Simulation summary

At the rev-vdW-DF2//r²SCAN+rVV10 level, AlMe2(OiPr) adsorbed on bare β-Ga2O3(010) (molecular adsorption, coverage 0.73 nm⁻²) (remark: not checked against measurements; counts from the monomer, though the vapour can be largely dimers; the surface is metastable, as it has a lower form; at best metastable, as a reacted form is lower in r2SCAN+rVV10) shows an adsorption energy (negative if bound) of -3.79 eV.
At the DFT-r2SCAN level, amorphous gallium zinc oxide (1:1 Ga:Zn) with one O replaced by F (O site originally coordinated by two Ga at 1.84 and 1.86 Å and one Zn at 1.94 Å) (remark: a learned potential made the glass; not checked against measurements; one site in one model) shows a Fermi level, counted upwards from the conduction band minimum, at which the ion takes two electrons and parts into a neutral O vacancy and a distant ion (charge +1) of 0.34 eV.
According to DFT-PBEsol, the band of the antisymmetric Si-C stretch of CH3 bonded to Si (mixed with the rock of CH3 bonded to Si; 2 modes per cell) at the reacting site before the step SiMe3* → SiMe2* + Me* (earlier: SiMe3(NMe2) dissociates at its bond to NMe2) on pristine Ir(111) slab (1.0 nm² surface cell) has an average bond length for the stretching mode of 1.890 angstrom.
At the DD-PBE0 on HSE06 geometries level, the Cu-Si pair (Cu$_\text{i}$–Si$_\text{Hf}$) in monoclinic hafnium oxide (charge 0, spin 1/2, about C1 symmetry, nucleus: Cu with 5 O at 2.02 to 2.23 Å, 1 Si at 2.16 Å and 2 Hf at 2.71 to 2.81 Å, part of the defect and with the most spin) (remark: not checked against measurements) shows a C$_{Q}$(⁶³Cu) of -56.5 MHz.
At the DFT-r2SCAN level, an additional F atom in a-Ru$_{37}$Ta$_{37}$N$_{26}$ (in one cell, at the most stable site, with nearby atoms Ta 2.21, Ta 2.22, N 2.53, Ta 2.55 Å away) (remark: a learned potential made the glass) shows a q$_{Bader}$(F) of -0.80 e, a F partial volume (approx.) of 0.7 Å^3 and a largest single-atom displacement in the host matrix (species: Ta) of 0.23 angstrom.
According to r²SCAN+rVV10, wurtzite-type ZnO substituted with lithium on 4.17% of the cation sites and compensating oxygen vacancies on 2.08% of the oxygen sites (zero stress, one Zn$_{46}$Li$_{2}$O$_{47}$ special quasirandom structure (SQS), single-domain) has a piezoelectric tensor component e33 at fixed internal coordinates of -0.62 C m⁻², an internal-strain contribution to the piezoelectric constant e33 of 1.90 C m⁻² and a clamped-ion elastic constant C33 of 297 GPa.
According to r²SCAN+rVV10 with PBEsol's Born charges and ε∞, perovskite BaZrO$_{3}$ with 1 Mg substituting for Zr and 1 O vacancy per 8 formula units (lowest-energy arrangement among those sampled, no residual stress, space group P4mm, pseudocubic axes a ≤ b ≤ c, single domain, 0 K, constant-strain conditions) (remark: this method missed its lab check; functionals disagree on whether it's polar; its symmetry isn't settled) has an average static permittivity ⟨ε$_{s}$⟩ of 39.5, a static dielectric constant along a of 37.8, a static relative permittivity along the b axis of 37.8 and a static dielectric constant along c of 42.9.
According to r²SCAN+rVV10, the reaction N-H* + B(OEt)3 → N-B(OEt)2* + EtOH (first ligand exchange) on β-Si3N4(0001) with 6.0 NH2 and 6.0 NH per nm² (1.50 nm² cell) (remark: not checked against measurements) has a reactant adsorption energy (negative if bound) of -0.78 eV, a reaction energy with reactants and products at infinite separation of 0.07 eV, an overall reaction energy at the most favourable site found (isolated reactants → isolated products) of -0.04 eV, a reaction energy from isolated reactants to adsorbed products (before desorption) of -0.44 eV and a desorption energy of the gas-phase product of 0.51 eV.
According to DFT-r2SCAN, O_i in a-In-Ga-Zn-O (In:Ga:Zn = 5:1:6) (at a site where it rests at charge 0 as a peroxide ion, with O bonded to Ga at 1.88 Å, In at 2.37 Å, and O bonded to Zn at 2.01 Å, Zn at 2.12 Å, In at 2.36 Å) (remark: a learned potential made the glass; not checked against measurements, and a related check on crystals missed; a single hole may be bound too weakly; one site in one model; includes a lasting rearrangement of the glass) has a (−/2−) CTL below the CBM of 0.59 eV, a (0/−) CTL above the VBM of 0.05 eV and a (−/2−) CTL above the VBM of 0.52 eV.
At the rev-vdW-DF2//r²SCAN+rVV10 level, the reaction Sn* + 4 F* + 2 HBr(g) → Sn vacancy + SnF2Br2(g) + 2 HF(g) at a top Sn atom (originally bonded to 5 O and 1 F) on fluorinated (110)-oriented rutile SnO$_{2}$ with a surface fluorine concentration of 9.3 atoms nm⁻² (1.29 nm² supercell) (remark: r2SCAN+rVV10 missed its lab check on which materials etch; sensitive to the slab's thickness) shows an overall ΔE per removed atom of 3.52 eV.
At the PBEsol on r²SCAN geometries level, Ta at an Zr site in a-ZrB$_{2}$ (averaged over sites) (remark: not checked against measurements; a learned potential made the glass; some hops differ from the host atom's; sites were chosen for an easy hop of the host's atom) shows a solute–vacancy binding energy for an adjacent Zr vacancy (positive = attraction) of -0.07 eV and an excess activation energy of vacancy-mediated hopping over Zr's own (hop barrier difference less vacancy binding) of 0.88 eV.
At the r²SCAN on HSE06 geometries level, the Zr-C pair (Zr$_\text{Si}$–C$_\text{Si}$) in quartz (silica) [P3$_{2}$21] (charge -1, spin 1/2, about C1 symmetry, nucleus: Zr with 5 O at 1.94 to 2.13 Å, part of the defect, 3.04 Å from the atom with the most spin) (remark: a lower, rearranged state exists; the isotropic part is numerically unsure by about 3 MHz; the isotropic part lacks core polarization; in a test radical the isotropic part was over 25% off the all-electron value) shows a ⁹¹Zr isotropic hyperfine coupling constant of -26.1 MHz.
According to PBEsol on HSE06 geometries, Co substituting for Hf (Co$_\text{Hf}$) in hafnium silicate (HfSiO$_{4}$) [I4$_{1}$/amd] (charge -3, S = 1, approximately C2v symmetry) has a summed spin population Σρ(Co) of 1.99 electrons, a summed spin population Σρ(Hf) of -0.06 electrons, a summed spin population Σρ(O) of 0.08 electrons and a summed spin population Σρ(Si) of -0.01 electrons.
At the PBE0-D3(BJ)/SMD//B3LYP-D4 level, the Si–F cleavage reaction of Si(OH)$_{3}$-F with OH⁻ in water (1 extra explicit H2O, 1 M etchant, associative mechanism) (remark: this method missed its lab check; with so few waters the separated reactants lie too high, so the etchant seems too reactive) shows a free energy of the pre-reaction complex with respect to the isolated reactants at 25 °C of -42.7 kJ mol⁻¹, a first transition-state free energy with respect to infinitely separated reactants (silicon–oxygen bond formation and hydrogen transfer, 25 °C) of 5.6 kJ mol⁻¹, a free energy ΔG of the reaction intermediate referenced to infinitely separated reactants (adduct, 25 °C) of -43.8 kJ mol⁻¹, a G$_{rel}$(TS2) at 25 °C (Si–F bond rupture, isolated reactants = 0) of -32.4 kJ mol⁻¹ and a ΔG(separated reactants → product complex) at 25 °C of -57.7 kJ mol⁻¹.
At the LAK on r²SCAN geometries level, a Zn atom (bonded to 4 O; 1.77 Å from the defect) at an O vacancy (charge +2; the missing O was bonded to 3 Zn; nearest metals Zn at 1.8 Å, Zn at 1.9 Å, Ga at 3.0 Å, Ga at 3.1 Å and Ga at 3.2 Å) in amorphous Ga-Zn oxide (Ga:Zn = 1:2) (remark: such values missed their lab check; a learned potential made the glass; includes a lasting rearrangement of the glass) shows a ⁶⁷Zn quadrupolar coupling constant C_Q of 27.7 MHz.
According to optB88-vdW//rev-vdW-DF2, the reaction Al(dmap)I* → AlI* + dmap* on Al/Cu-terminated θ-CuAl2(101) (dmap: 1-dimethylamino-2-propoxide) (remark: the same calculation in rev-vdW-DF2 missed its lab check) has an E$_{a}$ from the adsorbed reactant of 1.49 eV.
According to r²SCAN+rVV10//rev-vdW-DF2, solid Ga(CH2SiMe3)3 (CH2SiMe3 has SMILES C[Si](C)(C)[CH2-]) (molecular solid, P$\bar{1}$, 2 f.u. per primitive cell, assumed isostructural with the indium analogue) (remark: the same calculation in rev-vdW-DF2 missed its lab check on differences between like compounds; melting and decomposition are ignored) has a log10 of the vapor pressure in Pa at 0 °C of -0.1, a log10 of the vapor pressure in Pa at 25 °C of 1.5, a log10 of the vapor pressure in Pa at 50 °C of 2.9, a log10 of the vapor pressure in Pa at 100 °C of 5.1 and a sublimation point at 1 Torr of 308 K.
At the r²SCAN molecular dynamics level, the recoil ejection of H from the surface of H-passivated Si$_{0.5}$Ge$_{0.5}$(100)-2×1 (one H on every dimer atom) after an uptake of 3.3 HCl/nm² (H atom 2.10 Å below the topmost atom, with 1 H-Ge bond to the surface, 3.337 eV recoil along the outward surface normal, 1.22 nm² cell, 0 K, single trajectory) shows a normal kinetic energy of the H atom at 2.26 fs of 2.31 eV, a normal kinetic energy of the H atom at 5.26 fs of 1.00 eV, a normal kinetic energy of the H atom at 9.77 fs of 0.45 eV, a normal kinetic energy of the H atom at 16.15 fs of 0.23 eV and a normal kinetic energy of the H atom at 24.37 fs of 0.14 eV.
At the rev-vdW-DF2 + harmonic transition-state theory level, inward transport of N at the Si-terminated C49-TiSi$_{2}$(021) surface (axes a < c < b, 1.2 N atoms/nm², from its most stable site up to 2.37 Å deep to that 2.37 to 4.73 Å deep) (remark: not checked against measurements; the real surface would probably be partly covered by its own adatoms) shows a log₁₀(k/s⁻¹) at 200 °C of -3.3, a log₁₀(k/s⁻¹) at 300 °C of -0.4 and a log₁₀(k/s⁻¹) at 400 °C of 1.6.
At the DFT-r2SCAN level, a Ga atom (bonded to 4 O; 3.25 Å from the defect) at an O vacancy holding one H (charge +1; as H on metal; the missing O was bonded to 3 In; nearest metals In at 2.0 Å, In at 2.1 Å, In at 2.3 Å, Zn at 2.8 Å and Ga at 3.3 Å) in amorphous 3:1:1 indium-gallium-zinc oxide (remark: not checked against measurements; a learned potential made the glass; includes a lasting rearrangement of the glass; without the cell's charged background, about 0.2 eV higher per unit of positive charge; with the core hole its sign may differ) shows an initial-state gallium 1s core-electron binding energy minus its mean value in the film without defects of 0.10 eV and a Ga 1s binding energy shift without final-state effects, relative to the same atom in the absence of the defect of 0.19 eV.
According to r²SCAN with a full core hole, an O atom (neighbours Ga at 1.92 Å (which has 4 O), In at 2.16 Å (4 O), In at 2.37 Å (6 O), Zn at 2.37 Å (4 O); 2.19 Å from the defect) at an O vacancy (charge +2; the missing O was bonded to 1 In and 2 Ga; nearest metals Ga at 1.9 Å, Ga at 2.0 Å, In at 2.6 Å, In at 3.0 Å and Zn at 3.5 Å) in underdense amorphous InGaZnO$_{4}$ of density 5.24 g/cm³ (smeared by 1 eV, energy axis anchored to the peak position measured for ZnO) (remark: such values missed their lab check; a learned potential made the glass) has an onset energy of the oxygen K-edge NEXAFS spectrum at the 0.25 Mb level of 531.48 eV, a centre of gravity of the oxygen K-edge X-ray absorption spectrum over 528–548 eV of 537.93 eV, a photon energy of the 1st of 2 absorption maxima at the oxygen K edge of 532.8 eV and a position of the 2nd of 2 oxygen K-edge absorption peaks of 540.9 eV.
According to RPBE + harmonic transition-state theory on rescaled rev-vdW-DF2 geometries and vibrations, migration of atomic nitrogen into the Rh(211) stepped surface (initial state: most stable subsurface site down to 2.15 Å, final state: most stable site 2.15–4.3 Å deep, moving atom: the most weakly adsorbed of 7 N per cell (9.9 nm⁻²), others remain adsorbed) (remark: not checked against measurements; a whole plane shifted sideways, so it may depend on the slab's size) has a log₁₀(k/s⁻¹) at 200 °C of 1.3, a log₁₀(k/s⁻¹) at 300 °C of 3.3 and a log₁₀(k/s⁻¹) at 400 °C of 4.8.
At the detailed balance with unit sticking on r²SCAN+rVV10//rev-vdW-DF2 level, SiH$_{3}$N(C(CH$_{3}$)(NCH(CH$_{3}$)$_{2}$))(CH(CH$_{3}$)$_{2}$)(ads) on Cu(111) (remark: the same calculation in rev-vdW-DF2 missed its lab check on binding energies; a lower, chelated state may have been missed) shows a log10 k$_{des}$ (s⁻¹) at 200 °C of 3.1, a log10 k$_{des}$ (s⁻¹) at 300 °C of 6.0 and a log10 k$_{des}$ (s⁻¹) at 400 °C of 7.9.
According to DFT-r2SCAN, the Y-Sr pair (Y$_\text{La}$–Sr$_\text{La}$) in hexagonal lanthanum oxide [P$\bar{3}$m1] (charge -1, atom: Sr with 7 O at 2.44 to 2.90 Å, part of the defect) has a net Bader charge on Sr in the ground state of 1.57 e.
At the PBEsol ΔSCF on r²SCAN+rVV10 geometries level, a C atom (bonded to H and 2 C; one of 2 alike) of intact adsorbed thiophene on unpassivated germanium (100) in the p(2×2) tilted-dimer structure (adsorbed at an areal density of 0.78/nm²) (remark: its lab check passed, but had no case like this; less sure, as electrons probably drifted into a level that the hole pulls down) shows a C 1s BE (vs. E$_{vac}$ of the adsorbate-free surface, one-point calibration to experiment) of 289.03 eV.
At the HSE06 on r²SCAN geometries level, an O atom (neighbours Ga at 2.03 Å (which has 5 O), In at 2.11 Å (5 O), In at 2.14 Å (5 O), In at 2.24 Å (4 O); 2.49 Å from the defect) at an O vacancy holding one H (charge +1; as H on metal; the missing O was bonded to 3 In; nearest metals In at 1.9 Å, In at 2.1 Å, In at 2.3 Å, In at 3.1 Å and Ga at 3.3 Å) in amorphous 2:1:1 indium-gallium-zinc oxide (remark: such values missed their lab check; a learned potential made the glass; the sign means little, as η is near 1) shows a nuclear quadrupole coupling constant C_Q of ¹⁷O of 1.83 MHz and a quadrupole asymmetry parameter η of 0.83.
According to DFT-HSE06, Ga on Al's site near the interface of Al2O3 on Al0.25Ga0.75N(0001) (1.2 Å into the amorphous Al2O3 from interface 2, the N face, (000-1), of Al0.25Ga0.75N against Al2O3, at a site bonded to 1 N + 4 O) (remark: one site in one model; this method missed its lab check; includes rebonding) has an ε$_{vert}$(+1→0) − E$_{VBM}$(Al$_{0.25}$Ga$_{0.75}$N) of 1.71 eV, a relaxation energy after the vertical transition from charge +1 to 0 of 1.43 eV and a configuration coordinate displacement ΔQ for the +1/0 transition of 4.8 amu^½ Å.
According to optB88-vdW//rev-vdW-DF2, cyclo[CH(SiI$_{3}$)CHCHCHCH]* on ZrSi$_{2}$(021), Si termination, indexed with c < a < b (remark: the same calculation in rev-vdW-DF2 missed its lab check) has an adsorption energy E$_{ads}$ (negative = bound) of -1.75 eV and a formation energy with HI(g), SiH$_{4}$(g), CH$_{4}$(g) and H$_{2}$(g) as reference species of 1.97 eV.
At the HSE06 on r²SCAN geometries level, an O atom (bonded to 2 In and 1 Ga; 3.65 Å from the defect) at interstitial H (charge -1; as a hydroxyl; nearest metals Zn at 2.2 Å, In at 2.4 Å, In at 2.6 Å, In at 2.8 Å and Ga at 3.3 Å) in amorphous In-Ga-Zn oxide (In:Ga:Zn = 2:3:1) (remark: such values missed their lab check; a learned potential made the glass; metals trap two of the electrons, and in HSE06 such forms are almost never as stable as charge +1) shows a nuclear quadrupole coupling constant C_Q of ¹⁷O of 5.93 MHz.
According to ωB97M-V/C-PCM//B3LYP-D4, the reaction of the H$_{2}$F$_{3}$⁻ anion with Si(OSiH$_{3}$)$_{2}$(OH)–OH (model compound for SiO$_{2}$) that cleaves the Si–O linkage in water (microsolvated by 3 extra waters, 1 mol/L etchant, associative route) (remark: this method missed its lab check) has a ΔG‡ at 25 °C (maximum rise in G from the reactants or any prior minimum) of 49.1 kJ mol⁻¹ and a log10 of the pseudo-first-order Eyring rate constant per bond in s⁻¹ at 25 °C and 1 mol/L etchant of 4.2.
According to DFT-r2SCAN, substitutional Mn (Mn$_\text{Si}$) in diamond cubic silicon [Fd$\bar{3}$m] (q = +1, spin state 2S = 2) has an on-site force constant of Mn along the softest direction of 8.6 eV/Å², an on-site IFC of Mn (intermediate axis) of 9.0 eV/Å² and a largest eigenvalue of the on-site force-constant matrix of Mn of 9.0 eV/Å².
According to DFT (LDA), anatase TiO$_{2}$:Al (4 Al replacing Ti, 2 O vacancies, 16-formula-unit cell) (lowest-energy config. found, stress = 0, SG P$\bar{1}$, ideal anatase axes, a ≤ b) (remark: the same calculation in r2SCAN+rVV10 missed its lab check; a lower form of the anatase cell exists) has a Δε$_{soft}$/ε$_{ion}$ along a of 0.20.